When RhCu [P4/nmm] is calculated with PET-OMAD-S (machine-learned potential), the bulk modulus is 212 GPa.
When LuHTeSe [Pm] is calculated with rVV10, the bulk modulus is 25 GPa.
We ran GGA-PBEsol on Ca2NiP [Amm2] and found that its bulk modulus is 56 GPa.
We ran HSE on La8AgAuAl2 [I4/mmm] and found that its bulk modulus is 34 GPa.
When BaAg4La [F-43m] is calculated with HSE, the bulk modulus is 46 GPa.
When NiAs-type RhBi [P6_3/mmc] is calculated with PET-OMAD-S (machine-learned potential), the bulk modulus is 126 GPa.
We ran SevenNet-0 (machine-learned potential) on Zr4CuGaC2 [P-6m2] and found that its bulk modulus is 125 GPa.
We ran GGA-PBEsol on CdZn3S2Se2 [P3m1] and found that its bulk modulus is 66 GPa.
When Ti2NbBi [P4/mmm] is calculated with GGA-PBEsol, the bulk modulus is 128 GPa.
When RbZnSb [P-6m2] is calculated with GGA-PBEsol, the bulk modulus is 27 GPa.
When Al3Ge [Pm-3m] is calculated with DFT-LDA, the bulk modulus is 75 GPa.
We ran GGA-PBEsol on W2CoIr3 [R-3m] (remark: not the ground state) and found that its bulk modulus is 335 GPa.
When WMo8 [I4/mmm] is calculated with GGA-PBEsol, the bulk modulus is 285 GPa.
We ran EAM (force field) on Ta8Au [I4/mmm] and found that its bulk modulus is 177 GPa.
When K3H3BrCl2I3 [P1] is calculated with GGA-PBEsol, the bulk modulus is 6 GPa.
When BaIn4Bi2 [C2/m] is calculated with PET-OMAD-S (machine-learned potential) (remark: doubtful: it relaxed to a cell whose proportions differ from the given one's by over 8%), the bulk modulus is 33 GPa.
We ran GGA-PBEsol on CsRbIBr [Imm2] and found that its bulk modulus is 11 GPa.
We ran r²SCAN on NbCd3 [Pm-3m] and found that its bulk modulus is 106 GPa.
When SrMgZn2Ge2 [P-3m1] is calculated with GGA-PBEsol, the bulk modulus is 56 GPa.
We ran rVV10 on VNIBr3 [P-1] and found that its bulk modulus is 16 GPa.
We ran r²SCAN on SrTa2O6 (strontium metatantalate) [P-31m] and found that its bulk modulus is 105 GPa.
When CaBrF [F-43m] is calculated with AFQMC, the bulk modulus is 47 GPa.
We ran PET-OMat-S+D3(BJ) (machine-learned potential) on BeZn4Se5 [I-4] and found that its bulk modulus is 66 GPa.
When Z-phase TaCrN [P4/nmm] is calculated with GGA-PBEsol, the bulk modulus is 324 GPa.
When Ba2Sr2Cd4Si3Ge [I4mm] is calculated with PET-OMAD-S (machine-learned potential), the bulk modulus is 41 GPa.
When Ti3Nb3Al2C4 [P3m1] is calculated with GGA-PBEsol, the bulk modulus is 192 GPa.
We ran HSE on CaTi2Ir2 [I4/mmm] and found that its bulk modulus is 140 GPa.
When YLu3Sb2Se2 [Cm] is calculated with GGA-PBEsol, the bulk modulus is 77 GPa.
We ran GGA-PBEsol on La2IrNi2 [Immm] and found that its bulk modulus is 108 GPa.
We ran PET-OMat-S (machine-learned potential) on MgHfAgZn [F-43m] and found that its bulk modulus is 89 GPa.
We ran GGA-PBEsol on NbCuAg [P6_3/mmc] and found that its bulk modulus is 171 GPa.
When Ta3Fe3Ni3AlGa2 [Imm2] is calculated with GGA-PBEsol, the bulk modulus is 208 GPa.